Simulation summary

Zr2NbTe2 (space group #139) by r2SCAN+D3(BJ) → average DOS within approximately ±0.2 eV of the Fermi level 0.502 states/eV per atom, GH 37.92 GPa, Young's modulus (Voigt–Reuss–Hill average) 93.03 GPa, elastic constant C11 161.1 GPa, elastic constant C12 88.97 GPa, elastic constant C13 15.78 GPa
Mg2Pd2Sn (space group #71) by r²SCAN (remark: doubtful) → lowest Γ-point phonon frequency excluding acoustic modes (imaginary reported as negative) 44.96 1/cm
Ba2FeH6 (space group #225) by revTPSS → computed electronic band gap 1.35 eV
RuCu2Al3 (space group P-3m1) by PET-MAD-S 1.6 (machine-learned potential) → formation enthalpy -0.46 eV per atom
MgLa2SiO6 (space group #12) by PBEsol+U → computed electronic band gap 3.63 eV
FeCuC5N6O (space group I4mm), +1.2% biaxial strain in the (001) plane by DSH → net magnetization 0.07 μB/atom
Zn4AlGa3O10 (space group Fmm2) by HSE → computed electronic band gap 2.42 eV
Ba2IrZnO6 (space group #225), (001) in-plane biaxial strain of -1% by r²SCAN (remark: not the ground state) → density 7.930 g/cm³, average nearest-neighbor distance 2.131 Å, distance from oxygen to the closest atom in its first coordination shell 1.935 Å, d_max from O to its first coordination shell 2.153 Å, (001) out-of-plane strain 1.187 %
LaCoP (space group #109), (001) in-plane biaxial strain of +0.8% by HSE → volume 18.7 Å3/atom
ZrSnPt3Se10 (space group #156) by DFT-LDA → volume 21.2 Å3/atom
MgZnO2 (space group #164), +0.5% axial strain in the [0001] direction by r²SCAN → volume 9.5 Å3/atom
InGa3NAs3 (space group #6), (010) in-plane biaxial strain of +1% by r²SCAN → a-axis lattice constant 5.480 Å, b-axis length 3.839 Å, c-axis lattice parameter 7.954 Å, density 5.585 g/cm³, average nearest-neighbor distance 2.254 Å, distance from arsenic to the closest atom in its first coordination shell 2.420 Å
Cu5As (space group #65), in the Fe5As lattice by GGA-PBEsol → average DOS within approximately ±0.2 eV of the Fermi level 0.277 states/eV per atom
RbIn2TlSe4 (space group P-6m2), -1% biaxial strain in the (10-10) plane by r²SCAN → volume 27.7 Å3/atom
In2GaAsBi2 (space group #119) by HSE → average DOS within approximately ±0.2 eV of the Fermi level 0.025 states/eV per atom
ZnCd2HgS3Se (space group #6) by MACE-MPA-0 (machine-learned potential) → GH 16.91 GPa, Young's modulus (Voigt–Reuss–Hill average) 45.57 GPa, frequency of the highest optical mode at Γ in the computed cell 276.2 1/cm, ΔH_mix relative to Cd3HgS3Se (Amm2) and Zn3HgS3Se (Amm2) 15.17 meV atom⁻¹, Hill-averaged Poisson ratio 0.347, aggregate compressional wave velocity VP 3.669 km/s